First-principles data

| Compound | Symmetry | Case | Functional | Remark | Result |
|---|---|---|---|---|---|
| Sb4AlNAs4 | I-4, #82 | -0.5% uniaxial strain along [110] | rSCAN | - | density of states within about 0.2 eV of the Fermi level 0.078 states/eV per atom |
| AgCuZnPbSe4 | I-4 | - | PET-OMat-S (machine-learned potential) | without LO-TO splitting | highest zone-center phonon frequency 192 cm⁻¹ |
| tetradymite-type Sb2SeTe2 | R-3m | +6.75% shear strain between [1-100] and [0001] | rVV10 | - | lowest optical phonon at the zone centre (negative if imaginary) 39.12 cm⁻¹ |
| InSc4YN6 | P-3m1, #164 | - | r2SCAN meta-GGA | - | mean electron effective mass 0.37 electron masses |
| Cd2GaZr | I4/mmm, #139 | - | PET-OMAD-S (machine-learned potential) | - | formation energy -0.19 eV per atom |
| AuCa2O2Br | R-3m, #166 | - | DFT (PBEsol) | - | lowest optical phonon at the zone centre (negative if imaginary) 70.51 cm⁻¹; mean electronic relative permittivity 4.441; long-wavelength refractive index (mean over directions) 2.107; birefringence (extraordinary less ordinary index) -0.057 |
| VAsP | C2/m, #12 | - | PET-OMAD-S (machine-learned potential) | - | shear modulus (Hill average) 88.69 GPa; Young's modulus (Hill average) 219.3 GPa; Poisson's ratio (Hill average) 0.237; longitudinal speed of sound in a polycrystal 6.568 km/s; transverse speed of sound in a polycrystal 3.858 km/s; elastic Debye temperature 521.3 K |
| Co2YCaGe2 | P-3m1, #164 | - | r2SCAN meta-GGA | doubtful: it relaxed to a cell whose proportions differ from the given one's by over 8% | elastic constant C33 83.43 GPa; elastic constant C44 37.31 GPa; Poisson's ratio (Hill average) 0.342; longitudinal speed of sound in a polycrystal 4.746 km/s; transverse speed of sound in a polycrystal 2.327 km/s; elastic Debye temperature 291.4 K |
| SnTl2HgI4 | C2/m, #12 | - | HSE06 hybrid DFT | doubtful | mean electron effective mass 0.32 electron masses |
| BaSrCdMoO6 | F-43m | - | HSE06 hybrid DFT | - | mean electron effective mass 1.80 electron masses |
| AuSrP | P-6m2, #187 | - | AM05 | - | formation energy -0.90 eV per atom |
| Ru3Ta2 | I4/mmm, #139 | - | r2SCAN-L | - | density of states within about 0.2 eV of the Fermi level 0.689 states/eV per atom |
| CoFe7 | R-3m, #166 | - | EAM (force field) | - | volume 11.7 Å³ per atom |
| TiBaF6 | R-3m, #166 | -1.2% uniaxial strain along [11-20] | DFT (PBEsol) | - | static dielectric constant 12.8 |
| AgRb5O2Te | P4/mmm, #123 | - | HISS | - | lowest optical phonon at the zone centre (negative if imaginary) 45.91 cm⁻¹ |
| LiGdO2 | R-3m, #166 | - | HSE06 hybrid DFT | - | volume 15.7 Å³ per atom |